rev-vdW-DF2 gives PbSnTeSe (space group #123) (remark: doubtful: it includes the strain energy of another functional's geometry) an alloy formation enthalpy from the P4/mmm parent compounds PbSnTe2 and PbSnSe2 of 44.60 meV atom⁻¹.

PBE predicts that a (001)-oriented surface of rocksalt SnAs (space group #225) (8.6 Å slab) (remark: doubtful: it includes the strain energy of another functional's geometry) has a surface energy of 0.4 J/m2.

PBEsol gives InGaAl2Sb4 (space group #121) a ΔH_f of -0.1 eV per atom.

PBE predicts that a (001)-oriented surface of SnS2 (space group #227) (10.4 Å slab) has a theoretical minimum direct band gap of 0.880 eV. In the lab, bulk SnS2 (CdI2 type, P-3m1) shows a smallest direct gap of 2.88 eV (single crystal, forbidden direct transitions, optical absorption).

PBE predicts that a neutral vacant K site (VK) in KRbSn2O3 (space group #166) (28 atoms per supercell) has an average nearest-neighbor outward relaxation at the defect site of 0.180 Å and a largest displacement of a host atom of 0.180 Å.

PBE gives the (100) surface of Ga2AlBi3 (space group I-4m2) (6.7 Å film) (remark: doubtful: it includes the strain energy of another functional's geometry) a surface energy of 0.3 J/m2.

optB88-vdW predicts that Ti2MoWFe8 (space group #156) (remark: doubtful) has a net magnetization of 0.2 Bohr magnetons per atom.

PET-OMat-S (machine-learned potential) predicts that a (110)-oriented surface of VMoNi4 (space group #12) (9.8 Å slab) has a surface energy of 2.9 J/m2.

r2SCAN predicts that a Sb-on-Pb substitution (SbPb) (site 6 of 6) in Pb6SSe3Te2 (space group #156) (substituted fraction x = 1/18) (remark: doubtful) has a c of 21.84 Å.

r2SCAN predicts that B substituting for O in spinel LiTi2O4 (space group Fd-3m) (12.5% B) has a DOS near E_F (about ±0.4 eV) of 0.314 states/eV per atom.

PET-MAD-S 1.6 (machine-learned potential) gives a neutral W-on-Ge antisite (WGe) (next to 2 Ge, 3 Si and 5 W) in WGeSi (space group #38) (supercell size: 24 atoms, reference: pure elements) an energy of formation of 1.9 eV.

vdW-DF-cx predicts that Ba2CuWO6 (space group #87) (remark: doubtful: it relaxed to a cell whose proportions differ from the given one's by over 8%) has a DOS near E_F (about ±0.4 eV) of 0.309 states/eV per atom and a maximum atom-resolved spin moment of 0.000 μ_B.